{"compound": "Al4NP3", "space_group": "R3m", "system": "Sb substituting for P (site 3 of 3), 1 in 12", "method": "GGA-PBEsol", "ΔE_sub [eV]": 2.0}
{"compound": "hexagonal PdS(11-20) surface", "space_group": "P63/mmc", "system": "9.0 Å film", "method": "PET-OMAD-S (machine-learned potential)", "surface energy per unit area [J m⁻²]": 0.6}
{"compound": "cubic CoRhTaZn(110) surface", "space_group": "F-43m", "system": "4.2 Å film", "method": "r²SCAN", "magnetization M [μB/atom]": 0.0}
{"compound": "orthorhombic Ge2TaTiZr", "space_group": "Cmmm", "method": "HSE", "bulk modulus K [GPa]": 164}
{"compound": "trigonal Pt4Se10Ti", "space_group": "P-3m1", "system": "neutral Se on the Pt site (site 2 of 2), 45-atom cell", "method": "r2SCAN+D3(BJ)", "DOS within ~0.4 eV of E_F [states/eV per atom]": 0.222}
{"compound": "hexagonal C2Sc4SeSn", "space_group": "P-6m2", "system": "neutral Sc vacancy (site 2 of 2), 32-atom cell, from the pure elements", "method": "r2SCAN+SOC", "remark": "doubtful: it includes the strain energy of another functional's geometry", "defect formation energy [eV]": 5.9}
{"compound": "tetragonal Ag2Ca3Zn", "space_group": "P4/mmm", "method": "HSE", "DOS within ~0.4 eV of E_F [states/eV per atom]": 0.586}
{"compound": "tetragonal AgIn4La5", "space_group": "P4/mmm", "method": "HSE", "DOS within ~0.2 eV of E_F [states/eV per atom]": 0.569}